Simulation summary

We ran DFT-r2SCAN on Pt3Ti on amorphous ZrO2 (remark: a learned potential made the glass; this method failed a lab check: effective work function on HfO₂) and found that its effective work function is 4.66 eV.

We ran DFT-r2SCAN on a Sb$_3$Ta gate on amorphous HfSiO$_4$ (remark: a learned potential made the glass; this method failed a lab check: effective work function on HfO₂) and found that its effective work function is 4.75 eV.

We ran DFT-r2SCAN on a Mo$_3$Ti gate on amorphous Al$_2$O$_3$ (remark: a learned potential made the glass; this method failed a lab check: effective work function on HfO₂) and found that its effective work function is 3.90 eV.

When a Ru$_3$Rh gate on amorphous HfSiO$_4$ is calculated with DFT-r2SCAN (remark: a learned potential made the glass; this method failed a lab check: effective work function on HfO₂), the effective work function is 4.78 eV.

When a Ta$_3$Ti gate on amorphous SiO$_2$ is calculated with DFT-r2SCAN (remark: a learned potential made the glass), the effective work function is 3.94 eV, the work function of the parted electrode is 3.66 eV and the unrelaxed work of separation is 2.85 J/m².

We ran DFT-r2SCAN on a Pt$_3$Hf gate on amorphous HfO$_2$ (remark: a learned potential made the glass; this method failed a lab check: effective work function on HfO₂) and found that its effective work function is 4.51 eV.

We ran DFT-r2SCAN on a CrNb gate on amorphous HfO$_2$ (remark: a learned potential made the glass; this method failed a lab check: effective work function on HfO₂) and found that its effective work function is 3.72 eV.

We ran DFT-r2SCAN on a Sr$_3$Nb gate on amorphous Al$_2$O$_3$ (remark: a learned potential made the glass; this method failed a lab check: effective work function on HfO₂) and found that its effective work function is 3.29 eV.

When a GaNb gate on amorphous HfSiO$_4$ is calculated with DFT-r2SCAN (remark: a learned potential made the glass; this method failed a lab check: effective work function on HfO₂), the effective work function is 4.39 eV.

We ran DFT-r2SCAN on a Hf$_3$Ba gate on amorphous SiO$_2$ (remark: a learned potential made the glass) and found that its effective work function is 2.80 eV, its work function of the parted electrode is 2.17 eV and its unrelaxed work of separation is 2.42 J/m².

We ran DFT-r2SCAN on a CoTi gate on amorphous SiO$_2$ (remark: a learned potential made the glass) and found that its effective work function is 3.73 eV, its work function of the parted electrode is 3.39 eV and its unrelaxed work of separation is 2.01 J/m².

When a Zr$_3$La gate on amorphous Al$_2$O$_3$ is calculated with DFT-r2SCAN (remark: a learned potential made the glass; this method failed a lab check: effective work function on HfO₂), the effective work function is 3.40 eV.